r2SCAN on r2SCAN+rVV10 geometries run on NH-terminated TiN(111) (1 ML of NH on the sites of the next N layer), surface Ti atom (bonded to 3 N, and to 2 Cl of the adsorbate; 1.0 Å above the adsorbate-free surface's top heavy atom) beside reacted Cl2 (split into 2 × Cl (on Ti)), coverage 1.08 per nm² (remark: an idealized termination; other products may be lower) finished: Ti Bader charge (ground state) = 2.09 e, Bader charge of Ti with the core hole (hole charge included) = 1.74 e